First-principles data

PdIn2Se4 [#14]
functional: r2SCAN+rVV10
density ρ: 5.65 g cm⁻³
E_compound − E_competing phases: 72 meV per atom
cohesion energy: 3.45 eV atom⁻¹